First-principles data

r2SCAN meta-GGA predicts that Ti₂ZrPb₃O₉ (space group Cm) has a nearest neighbours (Ti–O) of 1.77 Å, a nearest neighbours (Zr–O) of 1.94 Å and a nearest neighbours (Pb–O) of 2.44 Å.

r2SCAN meta-GGA gives CrGaPtO₆ (space group P4₂nm) (for T = 300 K) (remark: metallic, and in good metals electrons carry most of the heat; the lattice part leaves out scattering by electrons, so may be too high) a lattice thermal conductivity (a) of 20 W/(m K), a lattice thermal conductivity (b) of 20 W/(m K) and a lattice thermal conductivity (c) of 25 W/(m K).

r2SCAN meta-GGA predicts that skutterudite IrAs₃ has a highest polar longitudinal frequency of 289 cm-1.

r2SCAN meta-GGA predicts that VTi₅C₆ (space group C2/m) has a rms displacement at 298 K (C, a) of 0.057 Å, a rms displacement at 298 K (C, b) of 0.057 Å and a rms displacement at 298 K (C, c) of 0.057 Å.

r2SCAN + SOC gives holes in OsBa₂H₆ (space group Fm3̄m) a Seebeck coefficient at 600 K (doping 1e+18 per cm³) of 741 μV/K, a Seebeck coefficient at 600 K (doping 1e+19 per cm³) of 543 μV/K, a Seebeck coefficient at 600 K (doping 1e+20 per cm³) of 345 μV/K and a Seebeck coefficient at 600 K (doping 1e+21 per cm³) of 154 μV/K.

r2SCAN meta-GGA gives Ta₆Mg₃O₁₁ (space group P3̄m1) a rms displacement along one axis at 0 K (Mg) of 0.048 Å, a rms displacement along one axis at 0 K (Ta) of 0.025 Å and a rms displacement along one axis at 0 K (O) of 0.051 Å.

r2SCAN meta-GGA predicts that AlScSr₂O₅ (space group Ima2) (remark: signs depend on the cell's orientation) has an electrons' part of the Pockels coefficient (r33) of -0.19 pm/V, an electrons' part of the Pockels coefficient (r13) of 0.13 pm/V, an electrons' part of the Pockels coefficient (r42) of 0.13 pm/V, an electrons' part of the Pockels coefficient (r51) of 0.13 pm/V and an electrons' part of the Pockels coefficient (r23) of 0.12 pm/V.

r2SCAN meta-GGA predicts that PtSrSbO₆ (space group P312) (for T = 600 K) (remark: metallic, and in good metals electrons carry most of the heat; the lattice part leaves out scattering by electrons, so may be too high) has a lattice thermal conductivity (a) of 3.3 W/(m K), a lattice thermal conductivity (b) of 3.3 W/(m K) and a lattice thermal conductivity (c) of 1.6 W/(m K).

r2SCAN meta-GGA predicts that RhInZnO₄ (space group Imma) (for T = 300 K) has a median free path (heat carriers) of 140 nm, a median speed (heat carriers) of 2.8 km/s and a median lifetime (heat carriers) of 43 ps.

r2SCAN + SOC predicts that In₂GeTe₄ (space group I4̄) (remark: The undoped crystal's own electrons and holes change the coefficient by 10 μV/K or more up to 10¹⁸ per cm³ at 600 K and up to 10¹⁹ at 900 K, and the second set's often at heavier doping and lower temperature too. Those values, of which some even have their sign reversed, hang on the gap, and on giving electrons and holes the same relaxation time. r2SCAN usually makes a gap too narrow. HSE06 gives these bands a gap of 0.99 eV) has a undoped Seebeck coefficient with scattering by density of states (600 K) of -250 μV/K and a undoped Seebeck coefficient with scattering by density of states (900 K) of -105 μV/K.

r2SCAN meta-GGA predicts that NbRhBa₂O₆ (space group Fm3̄m) (for T = 600 K) has a median free path (heat carriers) of 14 nm, a median speed (heat carriers) of 3.1 km/s and a median lifetime (heat carriers) of 4.6 ps.

r2SCAN meta-GGA predicts that MgCa₂BaSi₂O₈ (space group P3̄) has a rms displacement along one axis (O, 0 K) of 5.9 pm, a rms displacement along one axis (O, 300 K) of 9.0 pm, a rms displacement along one axis (Mg, 0 K) of 4.8 pm, a rms displacement along one axis (Mg, 300 K) of 7.0 pm, a rms displacement along one axis (Si, 0 K) of 4.0 pm and a rms displacement along one axis (Si, 300 K) of 6.2 pm.

r2SCAN meta-GGA gives alpha-quartz-type GaAsO₄ (space group P3₁21) (for T = 600 K) a lattice thermal conductivity of 2.0 W/(m K), an isotopically pure lattice thermal conductivity of 2.0 W/(m K), a lattice thermal conductivity in 100 nm grains of 1.7 W/(m K), a lattice thermal diffusivity of 0.73 mm²/s, an isochoric heat capacity of 2.69 MJ/(m³ K) and a heat capacity weighted anharmonic linewidth percent of frequency of 5.6.

r2SCAN + SOC predicts that holes in Sb₂Se₃ (space group P2₁/m) (remark: The undoped crystal's own electrons and holes change the coefficient by 10 μV/K or more up to 10¹⁸ per cm³ at 600 K and up to 10¹⁹ at 900 K, and the second set's often at heavier doping and lower temperature too. Those values hang on the gap, and on giving electrons and holes the same relaxation time. r2SCAN usually makes a gap too narrow. HSE06 gives these bands a gap of 0.42 eV) has a highest power factor over relaxation time (with a coefficient of at least 100 microvolt per K, 300 K) of 4.3 ×10¹⁰ W/(m K² s) and a highest power factor over relaxation time (with a coefficient of at least 100 microvolt per K, 600 K) of 8.8 ×10¹⁰ W/(m K² s).

r2SCAN + SOC gives electrons in BiNbO4 (space group Cmc21) a Seebeck coefficient at 600 K (doping 1e+18 per cm³) of -596 μV/K, a Seebeck coefficient at 600 K (doping 1e+19 per cm³) of -399 μV/K, a Seebeck coefficient at 600 K (doping 1e+20 per cm³) of -211 μV/K and a Seebeck coefficient at 600 K (doping 1e+21 per cm³) of -73 μV/K.

r2SCAN+U and HSE06 predicts that Tl2Mn(H2P2O7)2·2H2O (space group P-1) has a static permittivity of 8.2.

r2SCAN meta-GGA gives EuIrAgH6 (space group F-43m) a mean phonon frequency of 752 cm-1, a Debye temperature of the mean phonon frequency of 1443 K, a widest phonon gap of 704 cm-1, a zero point energy of 139.9 meV/atom and an isochoric specific heat at 298 K of 0.256 J/(g K).

r2SCAN meta-GGA predicts that MnHC₂O₃ (space group P2₁/c) has a highest phonon frequency of 3637 cm-1, a highest longitudinal phonon frequency at gamma of 3637 cm-1, a mean phonon frequency of 714 cm-1, a Debye temperature of the mean phonon frequency of 1369 K, a widest phonon gap of 1794 cm-1 and a zero point energy of 132.7 meV/atom.

r2SCAN + SOC predicts that electron transport in ZrAg₂Te₃ (space group C2/m) (remark: The undoped crystal's own electrons and holes change the coefficient by 10 μV/K or more up to 10¹⁹ per cm³ at 600 K and up to 10²⁰ at 900 K, and the second set's often at heavier doping and lower temperature too. Those values, of which some even have their sign reversed, hang on the gap, and on giving electrons and holes the same relaxation time. r2SCAN usually makes a gap too narrow. HSE06 gives these bands a gap of 0.77 eV) has a Seebeck coefficient at 600 K (doping 1e+18 per cm³) of -127 μV/K, a Seebeck coefficient at 600 K (doping 1e+19 per cm³) of -418 μV/K, a Seebeck coefficient at 600 K (doping 1e+20 per cm³) of -244 μV/K and a Seebeck coefficient at 600 K (doping 1e+21 per cm³) of -52 μV/K.

r2SCAN+rVV10 gives GaS2 (space group P-1) (at 300 K) a median speed (heat carriers along the worst direction) of 1.0 km/s and a median lifetime (heat carriers along the worst direction) of 22 ps.

r2SCAN meta-GGA predicts that SnMgAg₂S₄ (space group I4̄) has a static permittivity of 8.4.

r2SCAN meta-GGA predicts that Al₂BaSiS₆ (space group P1) has a vibrational free energy (50 K) of 49 meV/atom, a vibrational free energy (100 K) of 45 meV/atom, a vibrational free energy (200 K) of 30 meV/atom, a vibrational free energy (298 K) of 7 meV/atom, a vibrational free energy (600 K) of -105 meV/atom and a vibrational free energy (1000 K) of -312 meV/atom.

r2SCAN+rVV10 predicts that 3R-InSe (for T = 300 K) has a median free path (heat carriers) of 79 nm, a median speed (heat carriers) of 1.6 km/s and a median lifetime (heat carriers) of 44 ps.

r2SCAN meta-GGA predicts that Zr₃Ba₈Sb₄O₂₄ (space group I4/mmm) (for T = 600 K) has a lattice thermal conductivity of 2.3 W/(m K), an isotopically pure lattice thermal conductivity of 2.3 W/(m K), a lattice thermal conductivity in 100 nm grains of 1.9 W/(m K), a lattice thermal diffusivity of 0.85 mm²/s, an isochoric heat capacity of 2.66 MJ/(m³ K) and a heat capacity weighted anharmonic linewidth percent of frequency of 4.3.

r2SCAN+rVV10 gives HfSeS (space group P3m1) (for T = 600 K) a lattice thermal conductivity (a) of 6.7 W/(m K), a lattice thermal conductivity (b) of 6.7 W/(m K) and a lattice thermal conductivity (c) of 1.1 W/(m K).

r2SCAN meta-GGA gives MoBa₂O₅ (space group Pna2₁) an energy above hull of 0.0 meV/atom, a cohesive energy of 5.81 eV/atom and a density of 6.04 g/cm³.

HSE06 + SOC predicts that YSiTe₃ (space group P3̄1m) has a undoped carriers of each sign (600 K) of 6.3e+14 per cm³ and a undoped carriers of each sign (900 K) of 6.7e+16 per cm³.

r2SCAN+rVV10 and r2SCAN predicts that Al₃InSb₄ (space group P4̄3m) has an elastic constant (C11) of 81.3 GPa, an elastic constant (C12) of 41.1 GPa and an elastic constant (C44) of 37.6 GPa.

r2SCAN + SOC gives electron transport in SrBa₂O₃ (space group P3̄m1) a Seebeck coefficient at 600 K (doping 1e+18 per cm³) of -609 μV/K, a Seebeck coefficient at 600 K (doping 1e+19 per cm³) of -411 μV/K, a Seebeck coefficient at 600 K (doping 1e+20 per cm³) of -220 μV/K and a Seebeck coefficient at 600 K (doping 1e+21 per cm³) of -71 μV/K.

r2SCAN meta-GGA gives TiLa₃As₅ (space group P6₃/mcm) an energy of formation of -1.44 eV per atom.

r2SCAN meta-GGA predicts that Co3Ru (space group P-6m2) (at 300 K) (remark: metallic, and in good metals electrons carry most of the heat; the lattice part leaves out scattering by electrons, so may be too high) has an electronic thermal conductivity by Wiedemann Franz at 300 K (PBEsol) of 46 W/(m K), a lattice thermal conductivity of 8.4 W/(m K), an isotopically pure lattice thermal conductivity of 8.5 W/(m K), a lattice thermal conductivity in 100 nm grains of 7.1 W/(m K), a lattice thermal diffusivity of 2.5 mm²/s, an isochoric heat capacity of 3.34 MJ/(m³ K) and a heat capacity weighted anharmonic linewidth percent of frequency of 1.5.

r2SCAN + SOC predicts that holes in Cs2AgInCl6 double perovskite (space group Fm-3m) has a Seebeck coefficient at 300 K (doping 1e+18 per cm³) of 660 μV/K, a Seebeck coefficient at 300 K (doping 1e+19 per cm³) of 462 μV/K, a Seebeck coefficient at 300 K (doping 1e+20 per cm³) of 263 μV/K and a Seebeck coefficient at 300 K (doping 1e+21 per cm³) of 75 μV/K.